Within r2SCAN+D3(BJ), a neutral native W interstitial in TaW$_3$S$_7$Se [Cm] (24 atoms/cell) (remark: doubtful: the cells may differ in a second way, such as a distortion that only some of them made, so their differences needn't come from the stated change) is found to have a largest displacement of a host atom of 0.948 angstrom.

Y$_4$N$_2$BrCl$_5$ [Cm] was studied in r2SCAN meta-GGA, where its conduction-band effective mass equals 1.44 mₑ.